Calculated properties

InGaZnO4 quenched into the amorphous state at 270 K ps⁻¹, O atom (neighbours Ga at 1.82 Å (which has 4 O), Zn at 1.95 Å (4 O), In at 2.09 Å (3 O); 2.6 Å from the defect) at an O vacancy (charge 0; the missing O was bonded to 1 In and 3 Zn; nearest metals In at 1.4 Å, Zn at 1.7 Å, Zn at 2.1 Å, Zn at 2.4 Å and Ga at 3.7 Å), 1 eV broadening applied, energy calibrant: measured ZnO peak by LAK with a full core hole on r2SCAN geometries (remark: not checked against measurements; a learned potential made the glass) → cross section at the 1st of 3 maxima in the O K-edge NEXAFS spectrum 1.03 Mb, σ_abs at O K-edge peak 2 of 3 0.42 Mb, oxygen K-edge X-ray absorption cross section at peak 3 of 3 0.45 Mb
amorphous Ga-Zn oxide (Ga:Zn = 1:5), O atom (neighbours Ga at 1.88 Å (which has 4 O), Zn at 1.94 Å (4 O), Zn at 2.00 Å (4 O), Zn at 2.01 Å (4 O)), defect-free, quenched sample 7, 1 eV broadening, energy scale calibrated to ZnO's measured peak by LAK with a full core hole on r2SCAN geometries (remark: not checked against measurements; a learned potential made the glass) → cross-section at the top of the only O K-edge NEXAFS peak 1.35 Mb